{"compound": "rhombohedral LAO", "space_group": "R-3c", "system": "lanthanum-site vacancy neighboring a fluorine substitutional on oxygen, charge -2, atom: Al with 5 O at 1.86 to 1.91 Å and 1 F at 1.98 Å, 2.0 Å from the defect", "method": "r2SCAN ΔSCF", "remark": "such values missed their lab check, which had only other elements", "core-level Al 2p binding-energy shift (relative to the perfect crystal) [eV]": 0.15, "initial-state part of the Al 2p shift (relative to the perfect crystal) [eV]": 0.10, "final-state (screening) part of the Al 2p shift (relative to the perfect crystal) [eV]": 0.05}
{"compound": "β-phase Ga2O3(-201) with an amorphous Al2O3 overlayer", "system": "Al atom (bonded to 4 O at 1.80 to 1.88 Å; 1.9 Å from the defect's centre; 4.1 Å into the amorphous Al2O3 from the interface) at an O vacancy (charge +1; spin moment 1 μB; 4.4 Å into the amorphous Al2O3 from the interface) in a stack", "method": "PBEsol ΔSCF on HSE06 geometries", "remark": "atoms' shifts narrowly missed their lab check; one small model of the interface; the glass has partly ordered; the mean of any spin-split line; the frozen core made Al's shifts 12% off in test molecules", "core-level Al 2p binding-energy shift (relative to the same atom without the defect) [eV]": 0.38}
{"compound": "amorphous HfO2 between Ti3AlC(001) electrodes", "system": "Al atom (bonded to 1 F at 1.95 Å and 8 Ti at 2.72 to 3.19 Å; bonded to the added F; in the electrode's outer plane) at F on O's site (1.8 Å into the amorphous HfO2 from the electrode's outer plane) in a stack", "method": "r2SCAN ΔSCF", "remark": "atoms' shifts narrowly missed their lab check; one small model of the interface; the stack's own moments are left out; the frozen core made Al's shifts 12% off in test molecules", "core-level Al 2p binding-energy shift (relative to the same atom without the defect) [eV]": 0.10}
{"compound": "slab of Al0.25Ga0.75N with Si3N4-covered polar faces", "system": "Al atom (bonded to 3 N at 1.80 to 2.06 Å and 1 Si at 2.55 Å; 2.7 Å from the defect's centre; 0.6 Å into the Al0.25Ga0.75N from the interface at the N face (000-1) of Al0.25Ga0.75N) at an N vacancy (charge -1; 3.3 Å into the Al0.25Ga0.75N from the interface at the N face (000-1) of Al0.25Ga0.75N) in a stack", "method": "PBEsol ΔSCF on HSE06 geometries", "remark": "atoms' shifts narrowly missed their lab check; one small model of the interface; the frozen core made Al's shifts 12% off in test molecules", "core-level Al 2p binding-energy shift (relative to the mean line inside the Al0.25Ga0.75N without the defect) [eV]": -0.91, "initial-state part of the Al 2p shift (relative to the mean line inside the Al0.25Ga0.75N without the defect) [eV]": -0.69, "final-state (screening) part of the Al 2p shift (relative to the mean line inside the Al0.25Ga0.75N without the defect) [eV]": -0.22}
{"compound": "Al2O3 on 4H-SiC(0001)", "system": "Al atom (bonded to 1 O at 1.79 Å, 1 C at 1.99 Å and 2 Al at 2.57 to 2.59 Å; 1.2 Å from the defect's centre; 1.2 Å into the amorphous Al2O3 from the interface at the C face (000-1) of 4H-SiC) at an O vacancy (charge -1; spin moment 1 μB; 1.8 Å into the amorphous Al2O3 from the interface at the C face (000-1) of 4H-SiC) in a stack", "method": "r2SCAN ΔSCF on HSE06 geometries", "remark": "atoms' shifts narrowly missed their lab check; one small model of the interface; the mean of any spin-split line; the frozen core made Al's shifts 12% off in test molecules", "core-level Al 2p binding-energy shift (relative to the same atom without the defect) [eV]": -1.99}
{"compound": "a-Al2O3 on a-InGaZnO4", "system": "Al atom (bonded to 3 O at 1.73 to 1.74 Å and 1 Cl at 2.18 Å; bonded to the added Cl; 3.9 Å into the amorphous Al2O3 from the interface) at an O vacancy with added Cl (charge +1; 2.1 Å into the amorphous Al2O3 from the interface) in a stack", "method": "HSE06 ΔSCF", "remark": "atoms' shifts narrowly missed their lab check; one small model of the interface; includes a wider rearrangement of the stack; the frozen core made Al's shifts 12% off in test molecules", "core-level Al 2p binding-energy shift (relative to the same atom without the defect) [eV]": 0.78}
{"compound": "wurtzite aluminum nitride", "space_group": "P63mc", "system": "oxygen substitutional on nitrogen neighboring a calcium substitutional on aluminum, charge 0, atom: Al with 3 N at 1.85 to 1.89 Å and 1 O at 1.88 Å, 1.9 Å from the defect", "method": "r2SCAN ΔSCF", "remark": "such values missed their lab check, which had only other elements", "core-level Al 2p binding-energy shift (relative to the perfect crystal) [eV]": 0.66, "initial-state part of the Al 2p shift (relative to the perfect crystal) [eV]": 0.58, "final-state (screening) part of the Al 2p shift (relative to the perfect crystal) [eV]": 0.08}
{"compound": "a-Al2O3 on a-SiO2", "system": "Al atom (bonded to 1 H at 1.69 Å and 4 O at 1.82 to 1.92 Å; bonded to the added H; 0.3 Å into the amorphous Al2O3 from the interface) at an O vacancy with added 2 H (charge +2; 1.8 Å into the amorphous Al2O3 from the interface) in a stack", "method": "r2SCAN ΔSCF on HSE06 geometries", "remark": "atoms' shifts narrowly missed their lab check; one small model of the interface; includes a wider rearrangement of the stack; the frozen core made Al's shifts 12% off in test molecules", "core-level Al 2p binding-energy shift (relative to the mean line inside the amorphous Al2O3 without the defect) [eV]": 1.62}
{"compound": "Al2O3/Al0.25Ga0.75N(0001)", "system": "Al atom (bonded to 5 O at 1.77 to 2.25 Å; 3.3 Å from the defect's centre; 1.9 Å into the amorphous Al2O3 from the interface at the Ga face (0001) of Al0.25Ga0.75N) at interstitial H (charge +1; 0.7 Å into the amorphous Al2O3 from the interface at the Ga face (0001) of Al0.25Ga0.75N) in a stack", "method": "HSE06 ΔSCF", "remark": "atoms' shifts narrowly missed their lab check; one small model of the interface; the glass has partly ordered; a bond of the stack has broken; the frozen core made Al's shifts 12% off in test molecules", "core-level Al 2p binding-energy shift (relative to the same atom without the defect) [eV]": 0.28}